First-principles data

Formula & System & Method & Remark & O–Hf–O angle [degrees] \\
\hline
gaseous HfF2(OH)2⁻ & doublet, anion of: difluorodihydroxohafnium & ωB97X-D3(BJ) & the ion is at best metastable & 131 \\
gaseous HfCl2(OMe)2⁻ & doublet, anion of: dichlorodimethoxohafnium & ωB97X-D3(BJ) & - & 152 \\